DFT results

| Crystal | Functional | Remark | Schottky barrier height for electrons [eV] | Schottky barrier height for holes [eV] |
|---|---|---|---|---|
| 1L-HfS₂ supported on Co(0001) | r2SCAN+rVV10 with HSE06 band edges | this method failed a lab check: a barrier's change between two contacts, against spectra | 0.31 | 1.743 |
| TaPd₂ on a Si(001) substrate | r2SCAN with HSE06 band edges | this method failed its lab check | 0.63 | 0.49 |
| 1L-MoSSe (S side down) supported on Os(0001) | r2SCAN+rVV10 with HSE06 band edges | this method failed a lab check: a barrier's change between two contacts, against spectra | 0.684 | 1.263 |
| VSi₂ on a Si(111) substrate, with Ir segregation | r2SCAN with HSE06 band edges | this method failed its lab check | 0.53 | 0.59 |